1. CsSc2F7 (cesium scandium fluoride) (space group Cmmm): r²SCAN+rVV10 shear modulus 45 GPa, Young's modulus of elasticity 116 GPa
2. Sr2CaF6 (strontium calcium fluoride) (space group I4/mmm): r2SCAN shear modulus 37 GPa, Young's modulus of elasticity 95 GPa
3. MgB2O4 (space group C2/c): r²SCAN+rVV10 shear modulus 108 GPa, Young's modulus of elasticity 269 GPa
4. intermetallic Lu2Co3Al (space group R-3m): r2SCAN shear modulus 48 GPa, Young's modulus of elasticity 125 GPa
5. CoGa2O4 (cobalt gallium oxide) (space group Fd-3m): r2SCAN shear modulus 80 GPa, Young's modulus of elasticity 212 GPa
6. Mn5Co6Ge (space group P-3m1): r2SCAN shear modulus 121 GPa, Young's modulus of elasticity 304 GPa
7. scheelite-type ZrSiO4: r2SCAN shear modulus 115 GPa, Young's modulus of elasticity 298 GPa [lab value: ZrSiO4 (phase not stated): shear modulus 109 GPa (isotropic average); ZrSiO4 (zircon, I41/amd): Young's modulus 210 GPa]
8. K2NaSb (potassium sodium antimonide) (space group Cmcm): r²SCAN+rVV10 shear modulus 9 GPa, Young's modulus of elasticity 22 GPa